compound & case & functional & remark & result \\
\hline
4H-SiC(000-1) with a single hydrogen atom chemisorbed on each first-layer C atom & etch step (*Si)3CH + HF(g) + H2O(g) → (*Si)3CF + H2(g) + H2O(g) (HF replacing H, with H2O as the proton's relay), 0.98 nm² slab model & r²SCAN+rVV10 & on the hexagonally stacked one of this polytype's two terraces & length of the newly formed C–F bond in the product 1.46 Å \\
tetragonal (P42/nmc) HfO2 with Ca on 3.12% of the cation sites, compensating vacancies on 1.56% of the O sites and uncompensated vacancies on 3.12% of the O sites & stress-free, one quasi-random Hf31CaO61 cell & r²SCAN+rVV10 & not checked against measurements; the tetragonal cell is distorted, and is tetragonal only on average & average ion-clamped dielectric constant ε∞ 5.02 \\
surface-fluorinated bixbyite In2O3(111) (F coverage: 3.4 atoms/nm²) & ligand transfer F* + Ga(NMe2)3 → NMe2* + GaF(NMe2)2, which hands NMe2 to a top In atom (originally bonded to 3 O and 3 F), A = 1.78 nm² per surface cell & RPBE//r²SCAN+rVV10 & r2SCAN+rVV10 missed its lab check on barriers; a higher saddle may lie on the way; the reagent may bind far more strongly at the surface's O & activation energy from the adsorbed state 2.26 eV \\
the gas-phase protolysis SnH3Cl + H2 → SnH4 + HCl & - & PBE0-D3(BJ)//ωB97X-D3(BJ) & - & reaction enthalpy ΔHr (298 K) 70.2 kJ/mol \\